First-principles data

With PBEsol on r2SCAN geometries, we obtain for phosphorus in place of an tungsten atom in amorphous W₂C (arithmetic mean over sites) (remark: not checked against measurements; a learned potential made the glass; only 2 sites gave a value; sites were chosen for an easy hop of the host's atom) a dopant–vacancy pair binding energy, adjacent W vacancy, positive if attractive of -0.77 eV.
Calculations on a primary knock-on nitrogen atom in Si₂N₂O (sinoite structure, c < b < a, PKA bonded to 3 Si, 200-atom supercell, 0 K, recoil along [-0.17 1 -0.64], 54° from the direction to a bonded neighbor, impact parameter 1.4 Å with the Si atom 1.0 Å ahead, single trajectory, PKA energy 17.2 eV) with RPBE on r2SCAN geometries (remark: not checked against measurements) yield a stored defect energy after relaxation of 6.64 eV.
Calculations on the reaction SiH2Cl2* → SiH2Cl* + Cl* on Si-terminated CoSi2(111) precovered with 1.8 PF3 per nm² (1.12 nm² cell) with rev-vdW-DF2 yield a stretched Si-Cl bond length in the TS geometry (bond breaking) of 2.35 angstrom, a modulus of the imaginary harmonic frequency of the transition structure on a rigid slab of 116 cm-1, a q_ads(TS), net Bader charge of -0.29 e and a ZPE correction to the forward barrier of -0.04 eV.
Calculations on an extra Ca atom in amorphous Ga2O3 (charge +2, mean over cells' lowest sites) with r2SCAN (remark: this method missed its lab check; a learned potential made the glass) yield a d_NN of Ca of 2.23 angstrom.
Calculations on amorphous ZrO₂ with one added Ge atom (midgap Fermi level) with PBEsol on r2SCAN geometries (remark: not checked against measurements; a learned potential made the glass) yield a stable charge state q of 4 e.
With HSE06-D3(BJ)//r2SCAN+rVV10, we obtain for the reaction Ca* + 2 F* + HNMe2(g) → Ca vacancy + CaF(NMe2)(g) + HF(g) at a top Ca atom (originally bonded to 7 F) on (111) CaF₂ surface (1.52 nm² supercell) (remark: r2SCAN+rVV10 missed its lab check on which materials etch) an overall reaction energy, normalized per atom removed of 8.06 eV.
With HSE06, we obtain for the complex formed by substitutional Bi and substitutional Au in Si (charge +1, spin 3/2, about C3v symmetry, nucleus: Si with 4 Si at 2.34 to 2.36 Å, 3.91 Å from the atom with the most spin, mean of 6 alike) (remark: the ground state is unsure) a Voronoi spin population of the atom of 0.037 electrons, a s-orbital spin population in the atom's PAW sphere of 0.001 electrons, a p-projected spin magnetization within the atom's PAW sphere of 0.011 electrons and a d-orbital spin population in the atom's PAW sphere of 0.004 electrons.
With HSE06, we obtain for the complex formed by an Al monovacancy and a C-on-N substitution in AlN (total magnetic moment 0 μB for q = -2 and 1 μB for q = -3, metastable configuration at q = -2) (remark: the pair isn't bound at some charges; such values missed their lab check) a lattice relaxation energy in charge state -2, starting from the relaxed structure of charge state -3 of 0.62 eV, a S (q = -2, from the q = -3 geometry) of 11, an effective phonon energy ħΩ in charge state -2, along the -2/-3 configuration coordinate of 45 meV, a lattice relaxation energy in charge state -3, starting from the relaxed structure of charge state -2 of 0.65 eV, a S (q = -3, from the q = -2 geometry) of 11 and an effective phonon energy ħΩ in charge state -3, along the -2/-3 configuration coordinate of 46 meV.
With RPBE, we obtain for Zr diffusion along the Σ11 (113)[1-10] symmetric tilt grain boundary in fcc Rh (remark: the same calculation in r2SCAN missed its lab check) an E_m(Zr_Rh–V_Rh) along [1-10] of 1.47 eV and an E_m(Zr_Rh–V_Rh) along [33-2] of 2.17 eV.
With PBE0-D3(BJ)/SMD//B3LYP-D4 with no outer waters, we obtain for the aqueous conversion of [Bi(C2H7O7P2)(H2O)7]²⁺ (dodecahedral, singlet, ligand bound by 1 phosphoryl O, protonated at alcohol O and phosphoryl O ×3) to [Bi(C2H7O7P2)(H2O)6]²⁺ (square antiprismatic, singlet, ligand bound by 2 phosphoryl O, protonated at alcohol O and phosphoryl O ×3) (balanced by liquid water; ligand, in any protonation state: 1-hydroxyethane-1,1-diphosphonate) (remark: not checked against measurements) a standard ΔG at 25 °C of -6.4 kJ/mol.
Calculations on the reactant complex of the gas-phase abstraction Ru(cymene)(tmm) + F → Ru(cyclo[C(C(CH3)2)CHCHC(CH3)CHCH])(tmm) + HF (doublet; cymene: p-cymene, tmm: trimethylenemethane) with r2SCAN-D4//ωB97X-D3(BJ) (remark: not checked against measurements) yield an enthalpy at 298 K with respect to the infinitely separated reactants of -235.3 kJ/mol.
Calculations on the reaction Si-O-H* + InMe3 → Si-O-InMe2* + CH4 (next cycle's ligand exchange; following O-H* + SiCl4 → O-SiCl3* + HCl and then O-SiCl3* + H2O → O-SiCl2(OH)* + HCl and then O-SiCl2(OH)* + H2O → O-SiCl(OH)2* + HCl and then O-SiCl(OH)2* + H2O → O-Si(OH)3* + HCl; the grafted Si is bonded to one O of the surface) on (101) surface of α-cristobalite SiO₂ with 4.9 Q³ silanols per nm² (cell area 1.63 nm²) with HSE06-D3(BJ)//r2SCAN+rVV10 yield a calculated electronic gap of the thin slab model with its surface states prior to the reaction step of 7.65 eV, a top of the slab's occupied states referenced to vacuum before the step of -8.90 eV, a vacuum-aligned lowest empty level of the slab before the surface reaction of -1.25 eV, a calculated band gap E_g of the thin slab with surface states at the transition-state geometry of 5.58 eV, a calculated gap between the highest occupied and lowest unoccupied levels of the reacted thin slab (surface states included, any gaseous product removed) of 5.81 eV and an ε_HOMO of the product slab relative to the vacuum level after removal of any volatile product of -7.36 eV.
Calculations on an O atom (of a hydroxyl; neighbours Ga at 2.03 Å (which has 5 O), Ga at 2.04 Å (5 O), Zn at 2.11 Å (4 O); H at 0.975 Å; 0.97 Å from the defect) at an O vacancy holding two H (charge +2; as one H on metal and a hydroxyl; the missing O was bonded to 2 Ga and 1 Zn; nearest metals Zn at 1.7 Å, Ga at 1.8 Å, Ga at 3.1 Å, Ga at 3.3 Å and Ga at 3.3 Å) in a-GaZnO (Ga:Zn = 2:1) with r2SCAN (remark: such values missed their lab check; a learned potential made the glass; includes a lasting rearrangement of the glass) yield a ¹⁷O QCC (C_Q) of -4.94 MHz and an asymmetry parameter of the nuclear quadrupole interaction of 0.51.
Calculations on interstitial oxygen near the interface between amorphous SiO₂ and amorphous InGaZnO₄ in model 2 (a-SiO₂ side, 1.1 Å from interface 2, nearest neighbors 1 In and 1 O (q = +1), 3 In (q = -2)) with HISS (remark: one site in one model; includes a wider rearrangement of the stack; the defect moves or rebonds away from this site; not converged with the cell's size; its depth differs with its charge; the same calculation in HSE06 missed its lab check) yield an effective electron correlation energy, U_eff, of the defect in charge state 0 of 1.00 eV.
Calculations on the ligand transfer F* + SiCl4 → Cl* + SiFCl3, which hands Cl to a top Ga atom (originally bonded to 5 F) on 5-coordinated surface site of GaF₃ (01-12) (2.01 nm² supercell) with ωB97M-V//r2SCAN+rVV10 (remark: r2SCAN+rVV10 missed its lab check on barriers; a more strongly bound state lies off this path) yield an effective barrier including desorption, defined as the largest rise from any state to a later state of 0.52 eV.
Calculations on a SnS-type SnGeSeTe monolayer with Ge and Te on top and Sn and Se on the bottom (with the polar displacement along the diagonal, on its own relaxed lattice) with PBEsol (remark: not checked against measurements) yield a relative energy E_rel with the polar configuration as reference of 0.61 meV per 4-atom cell.